First-principles data

rev-vdW-DF2//r2SCAN+rVV10 run on 4H-SiC(0001), with one H on each top Si atom, after adsorbing 6.1 HF per nm², removal of one surface atom as SiHF2(g), 0.98 nm² cell (remark: not checked against measurements; a rebuilt layer, which a real surface needn't reach; an upper bound; on the hexagonally stacked one of this polytype's two terraces) finished: lowest removal energy found among the sites, with any ligands supplied by the surface = 3.00 eV
HSE06//r2SCAN+rVV10 run on GaAs (110) surface, bare before adsorption, with 17.7 × 10¹⁴ H atoms/cm² adsorbed, removal of one surface atom as GaH2(g), 1.35 nm² cell (remark: not checked against measurements; a rebuilt layer, which a real surface needn't reach; an upper bound) finished: lowest removal energy found among the sites, with any ligands supplied by the surface = 3.91 eV
HSE06//r2SCAN+rVV10 run on restructured pre-fluorinated wurtzite ZnO(10-10) carrying F, following adsorption of 0.7 HF nm⁻², removal of one surface atom as ZnF2(g), 1.34 nm² cell (remark: not checked against measurements; a rebuilt layer, which a real surface needn't reach; an upper bound) finished: lowest removal energy found among the sites, with any ligands supplied by the surface = 3.19 eV
r2SCAN+rVV10 run on Ge(100)-(2×1), with one H on each dimer atom, after replacing 1.6 H per nm² by F, removal of one surface atom as GeF2(g), 1.28 nm² cell (remark: not checked against measurements; an upper bound) finished: lowest removal energy found among the sites, with any ligands supplied by the surface = 4.08 eV
r2SCAN+rVV10 run on originally adsorbate-free β-Si3N4(10-10) with 2.3 × 10¹⁴ N atoms/cm² each replaced by 3 Br, removal of one surface atom as SiBr4(g), 1.32 nm² cell (remark: not checked against measurements; a rebuilt layer, which a real surface needn't reach; an upper bound) finished: lowest removal energy found among the sites, with any ligands supplied by the surface = 6.97 eV
RPBE//r2SCAN+rVV10 run on HF-loaded (6.5 per nm²) AlN(10-10) with one NH2 bound to each top Al and one H bound to each top N, removal of one surface atom as AlF3(g), 0.93 nm² cell (remark: not checked against measurements; an upper bound) finished: lowest removal energy found among the sites, with any ligands supplied by the surface = 2.66 eV
r2SCAN+rVV10 run on initially clean W(100) after adsorption of 10.0 F atoms per nm², removal of one surface atom as WF6(g), 0.80 nm² cell (remark: not checked against measurements; an upper bound; r2SCAN+rVV10's magnetism here may be an artefact) finished: lowest removal energy found among the sites, with any ligands supplied by the surface = 9.02 eV
HSE06//r2SCAN+rVV10 run on F-saturated Si(111) (one F bonded to each top Si atom) after 5.2 F per nm² has been adsorbed, removal of one surface atom as SiF3(g), 1.15 nm² cell (remark: not checked against measurements; a rebuilt layer, which a real surface needn't reach; an upper bound) finished: lowest removal energy found among the sites, with any ligands supplied by the surface = 2.93 eV
RPBE//r2SCAN+rVV10 run on fluorinated anatase TiO2(101), with 5.2 terminal F and 5.2 bridging F per nm², after adsorbing 6.9 HF per nm², removal of one surface atom as H2O(g), 1.16 nm² cell (remark: not checked against measurements; a rebuilt layer, which a real surface needn't reach; an upper bound) finished: lowest removal energy found among the sites, with any ligands supplied by the surface = 0.43 eV
RPBE//r2SCAN+rVV10 run on initially adsorbate-free p(2×2) buckled-dimer Si0.5Ge0.5(100), bearing 9.8 adsorbed Br atoms per nm², removal of one surface atom as SiBr3(g), 1.23 nm² cell (remark: not checked against measurements; a rebuilt layer, which a real surface needn't reach; an upper bound; one random arrangement of the alloy) finished: lowest removal energy found among the sites, with any ligands supplied by the surface = 1.46 eV
rev-vdW-DF2//r2SCAN+rVV10 run on ZrN (100) surface, bare before adsorption, with 4.8 × 10¹⁴ H atoms/cm² adsorbed, removal of one surface atom as Zr(g), 0.84 nm² cell (remark: not checked against measurements; a rebuilt layer, which a real surface needn't reach; an upper bound) finished: lowest removal energy found among the sites, with any ligands supplied by the surface = 9.96 eV
HSE06//r2SCAN+rVV10 run on initially bare tetragonal SrTiO3(001), TiO2-ended, after adsorbing 14.9 HCl per nm², removal of one surface atom as TiCl4(g), 1.21 nm² cell (remark: not checked against measurements; a rebuilt layer, which a real surface needn't reach; an upper bound) finished: lowest removal energy found among the sites, with any ligands supplied by the surface = 1.07 eV
HSE06//r2SCAN+rVV10 run on initially bare diamond(100), with symmetric dimers (2×1), after adsorbing 15.8 HF per nm², removal of one surface atom as CF4(g), 1.01 nm² cell (remark: not checked against measurements; an upper bound; r2SCAN+rVV10's magnetism here may be an artefact) finished: lowest removal energy found among the sites, with any ligands supplied by the surface = 4.94 eV
rev-vdW-DF2//r2SCAN+rVV10 run on initially clean Ir(100) after adsorption of 3.4 O atoms per nm², removal of one surface atom as Ir(g), 1.18 nm² cell (remark: not checked against measurements; an upper bound) finished: lowest removal energy found among the sites, with any ligands supplied by the surface = 8.81 eV
rev-vdW-DF2//r2SCAN+rVV10 run on initially clean Au(100) after adsorption of 8.9 F atoms per nm², removal of one surface atom as AuF2(g), 1.34 nm² cell (remark: not checked against measurements; a rebuilt layer, which a real surface needn't reach; an upper bound) finished: lowest removal energy found among the sites, with any ligands supplied by the surface = 2.36 eV
RPBE//r2SCAN+rVV10 run on initially clean Ag(111) after adsorption of 3.5 H atoms per nm², removal of one surface atom as AgH(g), 0.86 nm² cell (remark: not checked against measurements; an upper bound) finished: lowest removal energy found among the sites, with any ligands supplied by the surface = 2.04 eV
HSE06//r2SCAN+rVV10 run on hydroxylated bixbyite Y2O3(111) (3.1 bridging OH/nm²) after adsorption of 4.1 HCl/nm², removal of one surface atom as H2O(g), 1.94 nm² cell (remark: not checked against measurements; a rebuilt layer, which a real surface needn't reach; an upper bound) finished: lowest removal energy found among the sites, with any ligands supplied by the surface = 0.48 eV